First-principles data

r2SCAN+rVV10 with HSE06 band edges predicts that the Tb2O2Te(103)/SnF3(110) heterointerface (remark: 4f levels left out) has a valence offset (film less substrate) of 1.76 eV and a conduction offset (film less substrate) of -0.443 eV. r2SCAN+rVV10 with HSE06 band edges predicts that the SrF2(111)/InSe(0001) (P-6m2) heterointerface has a valence offset (film less substrate) of -3.88 eV and a conduction offset (film less substrate) of 4.09 eV. r2SCAN+rVV10 with HSE06 band edges predicts that the orthorhombic SrZrO3(010)/orthorhombic BaTiO3(100) heterointerface has a valence offset (film less substrate) of -0.409 eV and a conduction offset (film less substrate) of 1.38 eV. r2SCAN+rVV10 with HSE06 band edges gives the SiGe(110)/Ge(110) heterointerface a valence offset (film less substrate) of -0.454 eV and a conduction offset (film less substrate) of -0.116 eV. r2SCAN+rVV10 with HSE06 band edges gives the tetragonal GeO2(100)/AuBr(001) heterointerface a valence offset (film less substrate) of -3.16 eV and a conduction offset (film less substrate) of -1.92 eV. r2SCAN+rVV10 with HSE06 band edges gives the LaN(100)/NdN(100) heterointerface (remark: 4f levels left out) a valence offset (film less substrate) of 0.0158 eV and a conduction offset (film less substrate) of 0.162 eV. r2SCAN+rVV10 with HSE06 band edges predicts that P4/nmm BiOBr(001) on R-3m NaInS2(10-14) has a valence offset (film less substrate) of -2.02 eV and a conduction offset (film less substrate) of -2.02 eV. r2SCAN+rVV10 with HSE06 band edges gives P42/nmc ZrO2(100) on I23 Bi12GeO20(110) a valence offset (film less substrate) of -0.502 eV and a conduction offset (film less substrate) of 1.82 eV.